Simulation summary

At the DD-PBE0 on HSE06 geometries level, the complex formed by a fluorine-on-oxygen substitution and a fluorine-on-oxygen substitution in ordered Hf0.5Zr0.5O2 [Pc] (polar orthorhombic phase, Hf and Zr in alternate (001) planes, charge +1, spin 1/2, on the O site with 1 Hf and 2 Zr at a mean 2.11 Å and the O site with 2 Hf and 1 Zr at a mean 2.11 Å, about C1 symmetry, nucleus: Zr with 7 O at 2.06 to 2.26 Å, 3.42 Å from the atom with the most spin) (remark: not checked against measurements; this charge is never the stable one) shows a quadrupole coupling eQVzz/h of ⁹¹Zr of -21.3 MHz.
According to r2SCAN on HSE06 geometries, N on O's site next to interstitial F in monoclinic ZrO2 [P21/c] (charge -1, spin 1/2, on the O site with 3 Zr at a mean 2.09 Å, about C1 symmetry, nucleus: Zr with 6 O at 2.05 to 2.32 Å and 1 N at 2.18 Å, 2.18 Å from the atom with the most spin) (remark: this charge is never the stable one) has a quadrupole coupling eQVzz/h of ⁹¹Zr of -33.1 MHz and a net spin on the atom (in its Voronoi cell) of -0.011 electrons.
At the PBEsol on HSE06 geometries level, a vacancy of O next to a vacancy of O in ZrSiO4 [I41/amd] (charge -3, spin 1/2, about C1 symmetry, nucleus: Zr with 6 O at 2.13 to 2.72 Å and 1 Zr at 3.09 Å, 3.09 Å from the atom with the most spin) (remark: not checked against measurements) shows a quadrupole coupling eQVzz/h of ⁹¹Zr of -38.5 MHz.